Relaxed structures from a DFT study of one O atom on free-standing graphene with a four-atom hole (one C and its three neighbours) whose 6 rim atoms each carry one H

They can include metastable forms, forms that only their symmetry keeps from distorting, and reference structures, such as a clean host or a free molecule. Many lattices were held, and may come from another functional. Learned potentials proposed many of the starting structures, and made any amorphous part.

A sheet (68 C, 6 H and 1 O atoms), relaxed in r2SCAN+rVV10:
75
Lattice="14.7365 0 0 -7.3683 12.7622 0 0 0 14" pbc="T T F"
H -6.125 10.759 5.421
H -5.012 12.687 5.421
C -6.115 10.666 6.528
C -4.926 12.725 6.528
H 0.344 1.598 6.827
H 6.156 11.665 6.826
C 2.434 1.428 6.923
C -4.867 9.902 6.89
C 7.348 9.94 6.923
C -3.641 12.026 6.89
C 1.263 2.128 7.026
C -3.656 10.618 6.993
C 6.156 10.604 7.025
C 4.906 1.419 7.07
C 3.676 2.117 7.072
C 8.593 7.804 7.069
C -4.895 8.521 7.053
C 7.372 8.52 7.071
O -6.073 12.014 7.053
C -2.459 12.74 7.053
C 6.121 2.125 7.173
C 3.669 3.535 7.204
C 6.124 3.549 7.199
C 4.899 4.255 7.221
C 7.35 4.264 7.233
C 7.356 5.684 7.199
C 6.133 6.392 7.221
C 8.588 6.398 7.172
C -3.672 7.8 7.228
C 6.141 7.817 7.204
C -2.434 9.913 7.211
C -1.223 12.042 7.229
C 7.362 -0.001 7.321
C 7.353 1.421 7.277
C 1.214 3.519 7.338
C 8.573 3.558 7.322
C 2.444 4.242 7.322
C 4.905 5.676 7.276
C 9.814 5.683 7.276
C -3.687 6.386 7.321
C -2.444 8.5 7.295
C 4.916 8.525 7.321
C 4.928 9.951 7.338
C -1.215 10.629 7.296
C 8.564 2.139 7.38
C 9.797 4.276 7.38
C 2.455 5.663 7.411
C 3.683 6.382 7.372
C -1.216 7.786 7.426
C 3.691 7.804 7.411
C 0.017 9.922 7.426
C 0.001 5.644 7.535
C -2.466 5.673 7.462
C -1.228 6.372 7.5
C 1.23 6.368 7.471
C 1.238 7.793 7.475
C 0.011 8.501 7.457
C 2.468 8.512 7.471
C 2.481 9.939 7.534
C 1.235 10.639 7.499
C 1.222 12.061 7.462
C 9.801 0.021 7.601
C 9.784 1.437 7.57
C 11.016 3.57 7.57
C -0.006 4.223 7.584
C 12.25 4.264 7.602
C 3.708 10.656 7.582
C 10.985 2.166 7.722
C -1.266 3.538 7.81
C 3.671 12.09 7.809
C 12.169 1.482 8.105
C 12.14 0.078 8.221
C 13.37 2.209 8.222
H -0.492 1.681 8.579
H 5.666 12.347 8.579

A sheet (68 C, 6 H and 1 O atoms, net moment 2.8 μB), relaxed in r2SCAN+rVV10:
75
Lattice="14.7365 0 0 -7.3683 12.7622 0 0 0 14" pbc="T T F"
H -6.175 11.492 5.591
C 8.589 10.493 5.999
H 6.15 11.599 5.987
C 7.358 9.848 6.217
C 6.136 10.547 6.239
C -4.923 9.906 6.358
C 7.369 8.469 6.537
C -3.695 10.638 6.549
C 8.6 7.782 6.614
C 9.826 8.494 6.577
C 4.938 9.938 6.638
C 4.926 0.012 6.714
C -3.684 7.799 6.738
C 6.141 7.791 6.699
C -2.455 8.51 6.745
C 4.921 8.51 6.745
C -2.467 9.934 6.668
C -1.226 10.643 6.742
C -3.686 12.07 6.699
C -1.218 12.062 6.72
C 7.378 0.009 6.784
C 4.935 1.43 6.797
C 7.376 1.427 6.81
H 0.415 1.552 6.819
C 6.156 2.138 6.81
C 6.147 3.555 6.839
C 7.37 4.262 6.837
C 7.37 5.674 6.798
C 6.143 6.381 6.801
C 8.599 6.376 6.757
C 0.006 9.935 6.827
C 2.52 0.048 6.907
C 2.511 1.447 6.908
C 1.302 2.147 6.95
C 8.592 2.139 6.891
C 3.728 2.155 6.869
C 3.7 3.564 6.922
C 8.594 3.555 6.885
C 4.923 4.269 6.88
C 9.816 4.268 6.941
C 4.919 5.681 6.884
C 9.824 5.678 6.852
C -3.685 6.386 6.864
C 3.692 6.39 6.933
C -1.228 7.802 6.879
C 1.235 7.804 6.927
C 3.695 7.808 6.876
C 0.004 8.514 6.879
C 2.467 8.518 6.882
C 2.483 9.947 6.879
C 1.239 10.647 6.867
C 3.714 10.659 6.886
C 1.237 12.065 6.856
C 9.823 0.016 6.991
C 9.81 1.434 7.018
C 2.467 4.263 7.029
C -2.462 5.679 7.007
C 2.464 5.679 7.014
C -1.231 6.386 7.014
C 1.231 6.383 7.012
C 1.235 3.534 7.098
C 11.031 3.567 7.11
C -0.003 5.661 7.101
C 3.696 12.082 7.134
C 11.007 2.158 7.196
C -0.01 4.247 7.245
C 12.26 4.271 7.171
H -5.79 12.343 7.173
C -1.266 3.555 7.431
C 12.178 0.051 7.571
C 12.185 1.463 7.566
C 13.355 2.209 7.821
H 5.724 12.308 7.884
H -0.567 1.665 8.289
O 7.507 12.462 8.409

A sheet (68 C, 6 H and 1 O atoms), relaxed in r2SCAN+rVV10:
75
Lattice="14.7365 0 0 -7.3683 12.7622 0 0 0 14" pbc="T T F"
H 5.904 10.904 5.333
H -6.181 11.525 5.869
C 8.572 10.54 6.306
C 6.068 10.721 6.41
C -4.913 9.925 6.612
C 7.369 9.936 6.553
H 0.475 1.575 6.699
C -4.905 8.516 6.798
C 7.367 8.533 6.825
C -3.693 10.645 6.777
C 4.946 0.024 6.893
C 7.393 0.006 6.923
C 1.341 2.164 6.942
C -3.678 7.805 6.915
C 6.153 7.822 6.926
C 8.6 7.819 6.856
C -2.456 8.512 6.914
C -2.469 9.937 6.866
C 4.882 9.935 6.88
C -1.229 10.641 6.911
C -3.671 12.086 6.909
C -1.208 12.066 6.887
C 4.966 1.44 6.966
C 7.403 1.429 6.961
C 2.547 1.47 7.016
C 6.192 2.147 6.978
C 8.634 2.133 7.016
C 3.764 2.172 7.013
C 6.178 3.569 7.006
C 8.624 3.557 7.023
C 4.954 4.289 7.035
C 7.399 4.275 7.006
C 4.937 5.7 7.048
C 7.39 5.694 6.988
C 9.839 5.683 7.006
C -3.674 6.387 7.006
C 6.162 6.414 6.993
C 8.612 6.399 6.954
C -1.229 7.798 7.006
C 1.221 7.79 7.046
C -0.005 8.505 7.006
C 2.451 8.504 7.032
C 4.911 8.542 6.954
C -0.013 9.927 6.965
C 2.437 9.917 7.005
C 1.221 10.634 6.978
C 3.665 10.625 7.004
C 1.241 12.049 6.957
O 6.165 12.075 6.992
C 2.549 0.074 7.09
C 9.848 1.423 7.082
C 1.262 3.539 7.112
C 3.729 3.581 7.052
C 2.493 4.27 7.121
C 9.846 4.261 7.057
C -2.449 5.675 7.097
C 0.004 5.655 7.148
C 2.476 5.685 7.124
C -1.224 6.378 7.098
C 1.233 6.376 7.101
C 3.7 6.399 7.086
C 3.686 7.817 7.05
C 3.673 12.028 7.126
C 2.484 12.747 7.052
C 11.07 2.117 7.186
C 11.069 3.542 7.156
C 0.005 4.239 7.24
C -2.447 4.257 7.213
H -5.76 12.379 7.34
C -1.232 3.545 7.403
C 12.285 1.416 7.46
C 4.948 12.659 7.593
C 13.408 2.155 7.711
H -0.487 1.647 8.154
H 5.035 12.414 8.667

A sheet (68 C, 6 H and 1 O atoms), relaxed in r2SCAN+rVV10:
75
Lattice="14.7365 0 0 -7.3683 12.7622 0 0 0 14" pbc="T T F"
H -6.3 11.53 5.651
C 8.519 10.539 6.058
C -4.937 9.92 6.222
H 0.47 1.574 6.257
C -3.71 10.644 6.331
C 4.939 0.024 6.437
C -4.915 8.511 6.414
C -2.463 8.512 6.443
C -2.479 9.937 6.394
C -1.237 10.641 6.439
C -1.215 12.066 6.433
C 7.384 0.006 6.506
C 4.96 1.441 6.524
C 1.336 2.167 6.495
C -3.684 7.804 6.478
C -1.234 7.799 6.523
C 8.598 7.81 6.544
C -0.009 8.505 6.53
C -0.018 9.927 6.499
C 7.369 9.935 6.48
C -3.68 12.087 6.462
C 7.395 1.429 6.56
C 2.545 1.478 6.572
C 6.185 2.146 6.563
C 8.625 2.134 6.634
C 3.76 2.177 6.565
C 3.724 3.584 6.616
C 6.171 3.568 6.62
C 8.617 3.557 6.643
C 4.949 4.29 6.641
C 7.392 4.273 6.644
C -2.453 5.676 6.643
C 9.834 5.68 6.614
C -3.68 6.387 6.576
C -1.229 6.38 6.622
C 1.228 6.379 6.641
C 8.607 6.393 6.613
C 1.217 7.792 6.594
C 2.447 8.506 6.635
C 2.435 9.92 6.634
C 1.216 10.635 6.561
C 1.231 12.049 6.574
O 6.05 12.062 6.564
C 2.551 0.085 6.663
C 9.837 1.426 6.721
C 1.256 3.542 6.656
C 2.486 4.271 6.675
C 9.838 4.261 6.666
C -0.001 5.658 6.674
C 2.468 5.685 6.687
C 4.931 5.698 6.702
C 7.384 5.691 6.67
C 3.693 6.397 6.701
C 6.157 6.409 6.722
C 3.677 7.813 6.703
C 7.373 8.522 6.658
C 2.468 12.748 6.727
C 11.057 2.124 6.81
C 11.062 3.546 6.752
C 0.001 4.243 6.778
C -2.453 4.26 6.777
C 6.152 7.819 6.767
C 4.904 8.535 6.766
C 4.876 9.925 6.812
C 3.66 10.629 6.769
C 3.646 12.036 6.885
C -1.234 3.553 6.959
C 6.153 10.691 6.987
H -5.75 12.404 6.95
C 12.274 1.437 7.089
C 13.407 2.173 7.298
C 4.931 12.698 7.276
H -0.48 1.67 7.731
H 6.343 10.719 8.085
H 5.111 12.486 8.349

A sheet (68 C and 6 H atoms, net moment 2 μB), relaxed in r2SCAN+rVV10:
74
Lattice="14.7365 0 0 -7.3683 12.7622 0 0 0 14" pbc="T T F"
H -6.352 11.358 5.891
H -5.643 12.585 5.887
H 0.466 1.727 6.281
H 6.105 11.495 6.279
C 2.614 0.171 6.357
C 8.527 10.413 6.359
C -4.941 9.883 6.638
C -3.661 12.1 6.637
C 2.56 1.529 6.682
C 1.345 2.236 6.654
C 7.324 9.781 6.684
C 6.104 10.479 6.655
C -3.7 10.644 6.667
C -2.482 9.941 6.921
C 4.926 0.016 6.98
C 9.817 8.487 6.981
C 4.937 1.431 7.147
C 3.74 2.175 7.097
C 1.249 3.551 7.115
C -3.69 7.794 7.109
C 8.597 7.771 7.15
C 7.354 8.436 7.1
C -2.467 8.514 7.062
C 4.916 9.905 7.115
C -1.239 10.642 7.062
C -1.227 12.061 7.107
C -1.238 7.804 7.198
C -0.007 8.512 7.224
C -0.009 9.932 7.197
C 7.367 0.002 7.273
C 6.152 2.13 7.343
C 3.705 3.566 7.311
C 0.002 4.241 7.332
C 2.471 4.265 7.308
C -2.459 5.671 7.331
C -0.003 5.66 7.329
C -1.234 6.383 7.298
C 1.226 6.382 7.338
C 8.6 6.369 7.344
C 11.05 6.381 7.274
C 1.223 7.801 7.307
C 6.132 7.77 7.313
C 2.454 8.509 7.338
C 4.91 8.489 7.309
C 2.464 9.934 7.329
C 1.223 10.639 7.298
C 3.696 10.64 7.332
C 1.227 12.056 7.33
C 7.372 1.418 7.363
C 6.146 3.544 7.447
C 2.456 5.675 7.409
C 7.372 5.666 7.448
C 9.826 5.669 7.365
C 3.681 7.797 7.409
C 9.819 0.002 7.458
C 9.815 1.42 7.508
C 8.591 2.128 7.459
C -1.231 3.531 7.541
C 8.597 3.545 7.479
C 11.046 3.552 7.509
C 4.924 4.261 7.452
C 7.372 4.252 7.481
C 9.821 4.258 7.459
C 12.276 4.257 7.458
C 4.913 5.671 7.494
C 3.684 6.381 7.466
C 6.14 6.367 7.453
C 3.694 12.062 7.541
C 11.027 2.142 7.587
C 12.242 1.44 7.801
C 12.214 0.035 7.857
C 13.444 2.166 7.857
H -0.388 1.63 8.113
H 5.762 12.283 8.112
